{"formula": "water-solvated [TiO(C2F3O2)(OH)(H2O)3] complex", "case": "distorted octahedral, singlet, ligand bound by 1 carboxyl O; ligand, in any protonation state: trifluoroacetate", "xc": "B3LYP-D4/C-PCM with no outer waters", "O–H distance for the bond involving the most positive hydrogen atom [Å]": 0.972, "vibrational zero-point energy [kJ/mol]": 309.8, "ligancy of Ti": 6}
{"formula": "aqueous [Pd(OH)5(H2O)]⁻", "case": "octahedral, singlet", "xc": "B3LYP-D4/C-PCM with no outer waters", "O–H distance for the bond involving the most positive hydrogen atom [Å]": 0.975, "vibrational zero-point energy [kJ/mol]": 238.4, "ligancy of Pd": 6}
{"formula": "[Ca(OH)(H2O)6]⁺ in aqueous solution", "case": "capped trigonal prismatic, singlet", "xc": "B3LYP-D4/C-PCM with no outer waters", "O–H distance for the bond involving the most positive hydrogen atom [Å]": 0.969, "vibrational zero-point energy [kJ/mol]": 398.5, "ligancy of Ca": 7}
{"formula": "aqueous-phase [Fe(NCS)(H2O)5]2+", "case": "octahedral, sextet, ligand bound by 1 N; ligand, in any protonation state: thiocyanate", "xc": "B3LYP-D4/C-PCM with no outer waters", "O–H distance for the bond involving the most positive hydrogen atom [Å]": 0.973, "vibrational zero-point energy [kJ/mol]": 352.3, "ligancy of Fe": 6}
{"formula": "aqueous-phase [Ni(C3H4N2)(H2O)5]2+", "case": "octahedral, triplet, ligand bound by 1 ring N, protonated at ring N; ligand, in any protonation state: imidazole", "xc": "B3LYP-D4/C-PCM with no outer waters", "O–H distance for the bond involving the most positive hydrogen atom [Å]": 0.971, "vibrational zero-point energy [kJ/mol]": 516.9, "ligancy of Ni": 6}
{"formula": "water-solvated [Hf(C3H6NO2)(OH)3(H2O)] complex", "case": "distorted octahedral, singlet, ligand bound by 1 amine N and 1 carboxyl O; ligand, in any protonation state: L-alaninate", "xc": "B3LYP-D4/C-PCM with no outer waters", "O–H distance for the bond involving the most positive hydrogen atom [Å]": 0.971, "vibrational zero-point energy [kJ/mol]": 413.0, "ligancy of Hf": 6}
{"formula": "water-solvated [Hf(C3H2O4)(OH)2(H2O)3] complex", "case": "distorted pentagonal bipyramidal, singlet, ligand bound by 2 carboxyl O; ligand, in any protonation state: malonate", "xc": "B3LYP-D4/C-PCM with no outer waters", "O–H distance for the bond involving the most positive hydrogen atom [Å]": 0.971, "vibrational zero-point energy [kJ/mol]": 399.9, "ligancy of Hf": 7}
{"formula": "[Cu(OH)3(H2O)]- in aqueous media", "case": "square planar, doublet", "xc": "B3LYP-D4/C-PCM with no outer waters", "O–H distance for the bond involving the most positive hydrogen atom [Å]": 0.971, "vibrational zero-point energy [kJ/mol]": 161.7, "ligancy of Cu": 4}
{"formula": "aqueous-phase [SnF2(H2O)4]2+", "case": "octahedral, S = 0", "xc": "B3LYP-D4/C-PCM with no outer waters", "O–H distance for the bond involving the most positive hydrogen atom [Å]": 0.978, "vibrational zero-point energy [kJ/mol]": 277.0, "ligancy of Sn": 6}
{"formula": "water-solvated [Ru(SO4)(OH)(H2O)4] complex", "case": "octahedral, doublet, ligand bound by 1 sulfuryl O; ligand, in any protonation state: sulfate", "xc": "B3LYP-D4/C-PCM with no outer waters", "O–H distance for the bond involving the most positive hydrogen atom [Å]": 0.973, "vibrational zero-point energy [kJ/mol]": 351.5, "ligancy of Ru": 6}
{"formula": "[B(HO2)2(OH)2]- in aqueous media", "case": "tetrahedral, singlet, ligand bound by 2 O, protonated at O ×2; ligand, in any protonation state: peroxide", "xc": "B3LYP-D4/C-PCM with no outer waters", "O–H distance for the bond involving the most positive hydrogen atom [Å]": 0.974, "vibrational zero-point energy [kJ/mol]": 175.8, "ligancy of B": 4}
{"formula": "water-solvated [WO(C6H6O7)(OH)2] complex", "case": "distorted octahedral, singlet, ligand bound by 1 alcohol O and 2 carboxyl O, protonated at carboxyl O ×2; ligand, in any protonation state: citrate", "xc": "B3LYP-D4/C-PCM with no outer waters", "O–H distance for the bond involving the most positive hydrogen atom [Å]": 0.979, "vibrational zero-point energy [kJ/mol]": 421.5, "ligancy of W": 6}
{"formula": "aqueous [Fe(C4H5NO4)(H2O)3]⁺", "case": "octahedral, sextet, ligand bound by 1 amine N and 2 carboxyl O; ligand, in any protonation state: iminodiacetate", "xc": "B3LYP-D4/C-PCM with no outer waters", "O–H distance for the bond involving the most positive hydrogen atom [Å]": 0.973, "vibrational zero-point energy [kJ/mol]": 460.2, "ligancy of Fe": 6}
{"formula": "aqueous [Ge(C3H2O4)(OH)4]²⁻", "case": "trigonal bipyramidal, singlet, ligand bound by 1 carboxyl O; ligand, in any protonation state: malonate", "xc": "B3LYP-D4/C-PCM with no outer waters", "O–H distance for the bond involving the most positive hydrogen atom [Å]": 0.970, "vibrational zero-point energy [kJ/mol]": 286.9, "ligancy of Ge": 5}
{"formula": "aqueous [FeF(H2O)5]²⁺", "case": "octahedral, sextet", "xc": "B3LYP-D4/C-PCM with no outer waters", "O–H distance for the bond involving the most positive hydrogen atom [Å]": 0.973, "vibrational zero-point energy [kJ/mol]": 331.6, "ligancy of Fe": 6}
{"formula": "[Ag(C2H8N2)(H2O)2]⁺ in aqueous solution", "case": "roughly tetrahedral, singlet, ligand bound by 2 amine N; ligand, in any protonation state: ethylenediamine", "xc": "B3LYP-D4/C-PCM with no outer waters", "O–H distance for the bond involving the most positive hydrogen atom [Å]": 0.971, "vibrational zero-point energy [kJ/mol]": 418.6, "ligancy of Ag": 4}
{"formula": "aqueous [TeO(HO2)2(OH)3]⁻", "case": "octahedral, singlet, ligand bound by 2 O, protonated at O ×2; ligand, in any protonation state: peroxide", "xc": "B3LYP-D4/C-PCM with no outer waters", "O–H distance for the bond involving the most positive hydrogen atom [Å]": 0.977, "vibrational zero-point energy [kJ/mol]": 201.3, "ligancy of Te": 6}
{"formula": "aqueous-phase [Fe(C6H5O2)(H2O)4]2+", "case": "octahedral, sextet, ligand bound by 1 phenolic O and 1 phenolic OH, protonated at coordinated phenolic O; ligand, in any protonation state: catecholate", "xc": "B3LYP-D4/C-PCM with no outer waters", "remark": "a ligand is largely a radical, so the oxidation state is only formal", "O–H distance for the bond involving the most positive hydrogen atom [Å]": 0.974, "vibrational zero-point energy [kJ/mol]": 515.3, "ligancy of Fe": 6}
{"formula": "aqueous [Al(H2PO2)(H2O)5]²⁺", "case": "octahedral, singlet, ligand bound by 1 O; ligand, in any protonation state: hypophosphite", "xc": "B3LYP-D4/C-PCM with no outer waters", "O–H distance for the bond involving the most positive hydrogen atom [Å]": 0.972, "vibrational zero-point energy [kJ/mol]": 407.9, "ligancy of Al": 6}
{"formula": "aqueous [TeO2(OH)2]²⁻", "case": "seesaw, singlet", "xc": "B3LYP-D4/C-PCM with no outer waters", "O–H distance for the bond involving the most positive hydrogen atom [Å]": 0.971, "vibrational zero-point energy [kJ/mol]": 74.3, "ligancy of Te": 4}
{"formula": "[BiCl5(H2O)]²⁻ anion in water", "case": "octahedral, S = 0", "xc": "B3LYP-D4/C-PCM with no outer waters", "O–H distance for the bond involving the most positive hydrogen atom [Å]": 0.972, "vibrational zero-point energy [kJ/mol]": 70.3, "ligancy of Bi": 6}
{"formula": "aqueous-phase [Ru(NCS)(H2O)5]2+", "case": "octahedral, doublet, ligand bound by 1 N; ligand, in any protonation state: thiocyanate", "xc": "B3LYP-D4/C-PCM with no outer waters", "O–H distance for the bond involving the most positive hydrogen atom [Å]": 0.974, "vibrational zero-point energy [kJ/mol]": 366.1, "ligancy of Ru": 6}
{"formula": "water-solvated [RuF2(OH)(H2O)3] complex", "case": "octahedral, one unpaired electron", "xc": "B3LYP-D4/C-PCM with no outer waters", "O–H distance for the bond involving the most positive hydrogen atom [Å]": 0.973, "vibrational zero-point energy [kJ/mol]": 244.0, "ligancy of Ru": 6}
{"formula": "water-solvated [Zr(CH3O3S)(OH)3(H2O)2] complex", "case": "distorted octahedral, singlet, ligand bound by 1 sulfuryl O; ligand, in any protonation state: methanesulfonate", "xc": "B3LYP-D4/C-PCM with no outer waters", "O–H distance for the bond involving the most positive hydrogen atom [Å]": 0.971, "vibrational zero-point energy [kJ/mol]": 358.1, "ligancy of Zr": 6}